Simulation summary

AgC2Li in P-6m2, (11-20) facet, t_film = 3.8 Å by optB88-vdW (remark: doubtful: it includes the strain energy of another functional's geometry) -> surface energy 0.40 J/m²
CuHfPd in I4mm, (110) facet, t_film = 9.5 Å by r2SCAN -> surface energy 1.71 J/m²
SnBr2 in P63/m, (10-10) surface, 14.3 Å film by HSE06 -> surface energy 0.03 J/m²
NaNiO2 (sodium nickel oxide) in P2_1/c, (010) facet, t_film = 9.0 Å by PBEsol -> surface energy 1.10 J/m²
Pt2Rh2Ti3 in C2/m, (001) facet, t_film = 12.6 Å by PET-OMat-S (machine-learned potential) -> surface energy 1.84 J/m²
Heusler NbNi2Ga in Fm-3m, (110) surface, 6.3 Å film by r2SCAN -> surface energy 2.03 J/m²
CSi7 in I-42m, (100) facet, t_film = 10.3 Å by HISS (remark: doubtful: it includes the strain energy of another functional's geometry) -> surface energy 2.09 J/m²
AgO2Pd in P2/m, (001) facet, t_film = 19.6 Å by MS0 (remark: doubtful: it includes the strain energy of another functional's geometry) -> surface energy 0.95 J/m²
SrZrO3 in C2/c, (001) surface, 5.5 Å film by PBEsol -> surface energy 0.88 J/m²
Al2NP in R3m, (11-20) facet, t_film = 8.7 Å by LDA (remark: doubtful: it includes the strain energy of another functional's geometry) -> surface energy 0.62 J/m²
AgAsO3 in C2/m, (110) facet, t_film = 8.2 Å by r2SCAN (remark: doubtful: it includes the strain energy of another functional's geometry) -> surface energy 0.69 J/m²
LaPd2Sb2Zr in P-3m1, (10-10) facet, t_film = 7.9 Å by PET-OMat-S (machine-learned potential) -> surface energy 1.04 J/m²
Ba2SeTe in Pmmn, (001) facet, t_film = 9.6 Å by HSEsol (remark: doubtful: it includes the strain energy of another functional's geometry) -> surface energy 0.55 J/m²
Cd2S2TeZn in Imm2, (100) facet, t_film = 8.3 Å by r2SCAN -> surface energy 0.31 J/m²
MoNbW2 in Fm-3m, (110) facet, t_film = 11.2 Å by PBEsol -> surface energy 3.25 J/m²
Br2Cl4Cs2Ir in I4/mmm, (100) facet, t_film = 11.1 Å by r2SCAN -> surface energy 0.13 J/m²